Simulation summary

With r²SCAN+rVV10, we obtain for CsLuZnS3 (cesium lutetium zinc sulfide) [Cmcm, no. 63] a mean Bader basin volume (Cs) of 35.9 Å³, a mean Bader basin volume (Lu) of 13.6 Å³, a mean Bader basin volume (Zn) of 12.6 Å³ and a mean Bader basin volume (S) of 30.9 Å³.
Calculations on the Ni-Cu-Zn compound NiCu4Zn4 [I4/mmm, no. 139] with r²SCAN yield a reflectance (450 nm) of 58 %, a reflectance (550 nm) of 67 %, a reflectance (633 nm) of 73 % and a reflectance (650 nm) of 73 %.
Calculations on Ni2MnTe3 (nickel manganese telluride) [C2/m, no. 12] with r²SCAN yield an electrons per atom (filled shells, Te 5p) of 4.4 and a band centre from the Fermi level (filled shells, Te 5p) of -3.49 eV.
Calculations on the Ca-Pd-Ga-Al compound Ca2Pd3Ga4Al [P-4m2, no. 115] with r²SCAN yield a states at the Fermi level per eV per atom of its element (Ca 3d) of 0.38, a states at the Fermi level per eV per atom of its element (Pd 4d) of 0.24, a states at the Fermi level per eV per atom of its element (Ga 4s) of 0.055, a states at the Fermi level per eV per atom of its element (Ga 4p) of 0.51 and a states at the Fermi level per eV per atom of its element (Al 3p) of 0.29.
Calculations on NaCuUTe3 (sodium copper uranium telluride) [Cmcm, no. 63] with r²SCAN+rVV10 shifted to the HSE06 gap yield a computed onset above band gap of 0.40 eV, an onset of direct absorption at 10 per μm of 2.07 eV, a direct absorption at 589 nm of 15 per μm and an efficiency of an ideal solar cell 0.5 μm thick by direct absorption of 19.3 %.
With r²SCAN, we obtain for TbTaO4 (terbium tantalum oxide) [P2/c, no. 13] a field gradient Vzz (Ta) of -29.7 ×10²¹ V/m², a field gradient's asymmetry (Ta) of 0.23, a quadrupole coupling size (Ta) of 2279 MHz and a highest NQR line (Ta) of 486 MHz.
Calculations on TlGdCu2F8 (thallium gadolinium copper fluoride) [I422, no. 97] with r²SCAN yield a site moments (Gd) of 6.89 μB, a site moments (Cu) of 0.76 μB and a site moments (F) of 0.05 μB.
Calculations on K2CaH3F [Immm, no. 71] with r²SCAN yield a formation energy of -1.20 eV per atom.
Calculations on Ca2AgGeSi2 [Fmmm, no. 69] with r²SCAN yield an elastic constant (C44) of 31.8 GPa, an elastic constant (C55) of 61.0 GPa and an elastic constant (C66) of 30.4 GPa.
With r²SCAN, we obtain for the Hf-Pd-Cu compound HfPd6Cu5 [Cmmm, no. 65] an absorption of a small sphere in water (400 to 700 nm) of 14 μm²/μm³ and an absorption of a small sphere in water (700 to 1350 nm) of 5.1 μm²/μm³.
With r²SCAN, we obtain for CePaN2 (cerium protactinium nitride) [R-3m, no. 166] a unscreened plasma energy of free electrons of 3.16 eV, a lowest plasmon of 12.48 eV, a plasmonic quality −ε1/ε2 at 633 nm of 0.11, a sunlight absorbed by an opaque piece of 53 %, a daylight through a 10 nm film of 56 % and a mean interband ε2 from 800 to 2500 nm of 25.
With r²SCAN+rVV10, we obtain for Na3CeBi3Se8 [R-3m] a nearest neighbours (Ce–Se) of 2.87 Å, a nearest neighbours (Bi–Se) of 2.93 Å and a nearest neighbours (Na–Se) of 3.00 Å.
When FeAl (B2, Pm-3m) is measured, the formation enthalpy is -50 kJ/mol. Calculations on the Fe-Al compound FeAl [P21/m, no. 11] with r²SCAN yield a formation energy of -0.22 eV per atom.
Calculations on YTiO3F [C2/m, no. 12] with r²SCAN yield a field gradient Vzz (F) of -2.22 ×10²¹ V/m² and a field gradient's asymmetry (F) of 0.17.
With r²SCAN shifted to the HSE06 gap, we obtain for CaSn2O5 [Cmcm] an onset of direct absorption at 1 per μm of 3.94 eV, a computed onset above band gap of 0.70 eV, an onset of direct absorption at 10 per μm of 4.52 eV, a direct absorption at 589 nm of 0.00 per μm and an efficiency of an ideal solar cell 0.5 μm thick by direct absorption of 0.4 %.
Calculations on ThIr2Ge2 [P4/nmm] with r²SCAN yield an absorption of a small sphere in water (400 to 700 nm) of 13 μm²/μm³ and an absorption of a small sphere in water (700 to 1350 nm) of 5.7 μm²/μm³.
Calculations on Ni5Ge [C2/m] with r²SCAN yield a magnetisation of 0.33 T and a spin polarisation at Fermi level of -55 %.
Calculations on YSbO3 [R3m, no. 160] with r²SCAN yield a computed least direct gap with spin-orbit coupling of 4.13 eV.
With r²SCAN, we obtain for the 193Ir Mössbauer spectrum of CaHf4Ir5 [P4/mmm] a mean isomer shift against Ir metal of 1.23 mm/s.
With r²SCAN, we obtain for Au2Sb3 (gold antimonide) [R-3m, no. 166] a states at Fermi level with spin-orbit coupling of 0.45 per eV per atom.
Calculations on La4SiSbSe2 [P2/m, no. 10] with r²SCAN+rVV10 yield a volume of 30.6 Å³ per atom.
With r²SCAN, we obtain for the Ti-Ni-Cu compound Ti4Ni5Cu [P4/mmm, no. 123] an absorption of a small sphere in water (400 to 700 nm) of 11 μm²/μm³ and an absorption of a small sphere in water (700 to 1350 nm) of 7.1 μm²/μm³.
With r²SCAN+rVV10, we obtain for C5H3CuN5O2 [C2/c, no. 15] a largest spin moment within a sphere of 0.63 μB.
Calculations on Ca2Mg5P3N2 [I4/mmm, no. 139] with r²SCAN yield a reflectance (450 nm) of 24 %, a reflectance (550 nm) of 18 %, a reflectance (633 nm) of 13 % and a reflectance (650 nm) of 12 %.
With r²SCAN, we obtain for CaMgIrGe2 (calcium magnesium iridium germanide) [I-4m2, no. 119] a permittivity at 633 nm (ε1) of 2.8 and a permittivity at 633 nm (ε2) of 12.
With r²SCAN+U, we obtain for CeAsO3 [P21/c, no. 14] a nearest neighbours (As–O) of 1.74 Å and a nearest neighbours (Ce–O) of 2.38 Å.
With r²SCAN, we obtain for K2CaAs2O7 [P21/c, no. 14] a hole mass (at 5° from the normal to the bc plane) of 7.8 m_e, a hole mass (along b) of 8.9 m_e and a hole mass (at 5° from c) of 23 m_e.
Calculations on NiZr4(PO4)6 [Pc, no. 7] with r²SCAN+U yield a mean Bader charge (Ni) of 1.39 e, a mean Bader charge (Zr) of 2.82 e, a mean Bader charge (P) of 3.91 e and a mean Bader charge (O) of -1.51 e.
Calculations on SrCaMnTe3 (strontium calcium manganese telluride) [Cmcm, no. 63] with r²SCAN+rVV10 yield a formation energy of -1.47 eV per atom.
Calculations on C7H5KOS [C2/c, no. 15] with r²SCAN+rVV10 yield a shear modulus of 6.3 GPa, a Young's modulus of 16.6 GPa, a Poisson ratio of 0.31, a density of 1.64 g/cm³, a hydrostatic bulk modulus of 14.7 GPa and a universal anisotropy index of 0.48.
With r²SCAN, we obtain for TaNbNiP (tantalum niobium nickel phosphide) [P21/m, no. 11] a plasma frequency of 3.47 eV, a rms Fermi velocity of 3.70 ×10⁵ m/s, a resistivity times mean free path of 16.0 ×10⁻¹⁶ Ω m², a lowest plasma frequency of 2.75 eV, a highest plasma frequency of 4.08 eV and a resistivity times mean free path along best axis of 11.5 ×10⁻¹⁶ Ω m².
Calculations on the Mg-Pd-Ag compound Mg2Pd9Ag [P4/mmm, no. 123] with r²SCAN yield a reflectance (450 nm) of 61 %, a reflectance (550 nm) of 60 %, a reflectance (633 nm) of 64 % and a reflectance (650 nm) of 65 %.